Simulation summary

NiCu7 (C2/m) by LDA => D(E) averaged from about 0.2 eV below to about 0.2 eV above EF 0.362 states/eV per atom, Voigt–Reuss–Hill shear modulus 73.15 GPa, Hill Young's modulus EH 196.4 GPa
FeCoNi (Amm2), (001) in-plane biaxial strain of +3%, no out-of-plane cell relaxation by PBEsol => D(E) averaged from about 0.2 eV below to about 0.2 eV above EF 0.942 states/eV per atom, near-EF spin polarization -65.68 %, maximum local spin moment 2.529 μ_B, average in-plane stress (tensile positive) 12.19 GPa
Cr2Fe2C (P4/mmm), under uniaxial strain of -1% in the [001] direction by rev-vdW-DF2 (remark: doubtful: the average over energy may be far from the value at the Fermi level itself, and can even change the other way) => D(E) averaged from about 0.2 eV below to about 0.2 eV above EF 0.917 states/eV per atom
TiN by PBE => D(E) averaged from about 0.2 eV below to about 0.2 eV above EF 0.424 states/eV per atom, average Fermi velocity 7.050 10⁵ m/s, Voigt–Reuss–Hill shear modulus 183.2 GPa, Hill Young's modulus EH 450.5 GPa, elastic constant C11 576.9 GPa, elastic constant C12 128.1 GPa [experimental value: shear modulus 210 GPa (polycrystal, 298 K), Young's modulus 450 GPa (298 K), C11 625 GPa (cubic), C12 165 GPa (cubic)]
LaMnPS (P4/nmm), under 4 GPa pressure by LDA => D(E) averaged from about 0.2 eV below to about 0.2 eV above EF 0.645 states/eV per atom, near-EF spin polarization -5.30 %, maximum local spin moment 1.391 μ_B
Nb2CSb MAX phase by PBEsol => D(E) averaged from about 0.2 eV below to about 0.2 eV above EF 0.559 states/eV per atom, Voigt–Reuss–Hill shear modulus 81.21 GPa, Hill Young's modulus EH 213.2 GPa, elastic constant C11 267.4 GPa, elastic constant C12 132.3 GPa, elastic constant C13 157.1 GPa
orthorhombic NiGe (Pnma) by WC => D(E) averaged from about 0.2 eV below to about 0.2 eV above EF 0.305 states/eV per atom
AuCuGe2 (P-3m1), (10-10)-plane biaxial strain: +2% by LDA => D(E) averaged from about 0.2 eV below to about 0.2 eV above EF 0.373 states/eV per atom, average Fermi velocity 9.634 10⁵ m/s